DFT results

formula; symmetry; system; method; remark; result
α-cristobalite SiO₂(101) surface with 4.9 single silanol groups per nm²; -; "surface O atom (bonded to Si, and to Si of the adsorbate; 0.4 Å below the adsorbate-free surface's top heavy atom) beside the adsorbed product of the step O-H* + Si(OEt)4 → O-Si(OEt)3* + EtOH, coverage = 0.61/nm2"; HSE06 ΔSCF on r²SCAN+rVV10 geometries; "its lab check passed, but had no case like this; the product may have lower forms"; "core-level O 1s binding energy (from the vacuum level of the adsorbate-free surface, calibrated to one measured line) 537.99 eV; core-level O 1s binding-energy shift (relative to the substrate's own line) 0.04 eV"
underdense amorphous InGaZnO₄ of density 4.75 g/cm³; -; "O atom (of a hydroxyl; neighbours Zn at 2.02 Å (which has 4 O), Zn at 2.12 Å (4 O), In at 2.15 Å (5 O); H at 0.978 Å; 0.98 Å from the defect) at interstitial H (charge +1; as a hydroxyl; nearest metals Zn at 2.3 Å, Zn at 2.4 Å, In at 2.6 Å, Zn at 2.7 Å and Ga at 2.9 Å)"; LAK ΔSCF on r²SCAN geometries; "a learned potential made the glass; without the cell's charged background, about 0.2 eV higher per unit of positive charge"; core-level O 1s binding-energy shift (relative to its element's mean in the defect-free film) 1.87 eV
gaseous MgFCl⁺; -; doublet, cation of: chlorofluoromagnesium; ωB97X-D3(BJ); -; "harmonic wavenumber (mode 1 of 4 in ascending order) 42 cm-1; harmonic wavenumber (mode 2 of 4 in ascending order) 54 cm-1; harmonic wavenumber (mode 3 of 4 in ascending order) 251 cm-1; harmonic wavenumber (mode 4 of 4 in ascending order) 820 cm-1"
LiRuSn4; I4/mcm; r2SCAN structure; HSE06 + Boltzmann transport with a constant mean free path; "the same calculation in r2SCAN missed its lab check; so anisotropic that a polycrystal's value can lie far from the mean"; "apparent carrier density from the size of the mean Hall coefficient at 295 K 0.628 ×10²² cm⁻³; Hall mobility at 295 K per nm of mean free path 4.78 cm²/(V s)"
a-TiO₂ slab with 4.1 surface OH per nm²; -; bis(2,4-dimethylpentadienyl)ruthenium adsorbed, 1.46 nm² surface unit cell, gas-phase pressure of 10 Pa; transition-state theory on optB88-vdW//r²SCAN+rVV10; "not checked against measurements; one patch of a glass that a learned potential made"; log10 of the equilibrium fractional coverage by the intact molecule, ignoring reactions (250 °C) -0.7
a-InGaZnO (In:Ga:Zn = 1:3:2); -; Ga atom (bonded to 4 O at 1.83 to 1.92 Å), quenched, defect-free, sample ID 4; LAK on r²SCAN geometries; "such values missed their lab check; a learned potential made the glass"; quadrupole coupling C_Q of ⁷¹Ga 21.7 MHz
alpha-Al2O3; R-3c; Ru on Al's site, in its lowest form at each charge; HSE06 hybrid DFT; not checked against measurements; "lowest principal value of the elastic dipole (positive if it expands the crystal) (charge -1, Fermi level at the valence band top) 7.4 eV; middle principal value of the elastic dipole (positive if it expands the crystal) (charge -1, Fermi level at the valence band top) 15.6 eV; highest principal value of the elastic dipole (positive if it expands the crystal) (charge -1, Fermi level at the valence band top) 15.6 eV"
(112̄2) twin boundary in WC-type MoP; -; -; r2SCAN meta-GGA; -; radius of the largest interstitial hole, to the nearest nucleus 2.03 Å
Mo; Im3̄m; unsupported (110) film with a thickness of 1.78 nm, made, slab of 8 atomic layers, ordered N adlayer (7.1 atoms/nm²) on the top surface, 300 K, transport along [11̄1̄]; RPBE on rescaled r²SCAN geometries; not checked against measurements; "ballistic conductance per width (Fermi level shifted by -0.2 eV) 22.5 G₀/nm; ballistic conductance per width (Fermi level shifted by -0.1 eV) 22.6 G₀/nm; ballistic conductance per width (Fermi level shifted by +0.1 eV) 22.6 G₀/nm; ballistic conductance per width (Fermi level shifted by +0.2 eV) 24.3 G₀/nm"
monoclinic (P21/c) ZrO2 with Gd on 12.5% of the cation sites, Ce on 6.25% of the cation sites and compensating vacancies on 3.12% of the O sites; -; stress-free, one quasi-random Zr26Gd4Ce2O62 cell; HSE06 hybrid DFT; not checked against measurements; mean optical permittivity 4.42
wurtzite-type GaN with lithium substituted on 16.7% and niobium on 16.7% of the cation sites; -; fully relaxed Ga₃₂Li₈Nb₈N₄₈ supercell, one special quasi-random structure; r²SCAN+rVV10; -; density 5.446 g/cm³
amorphous In-Ga-Zn oxide (In:Ga:Zn = 3:1:1); -; "Zn atom (bonded to 4 O; 3.40 Å from the defect) at interstitial H (charge -1; as H on metal; nearest metals In at 1.9 Å, In at 2.0 Å, In at 2.7 Å, Zn at 2.9 Å and In at 3.2 Å)"; r2SCAN meta-GGA; "such values missed their lab check; a learned potential made the glass; usually not the lowest form at this charge; includes a lasting rearrangement of the glass"; "quadrupole coupling C_Q of ⁶⁷Zn 31.8 MHz; field-gradient asymmetry η 0.49"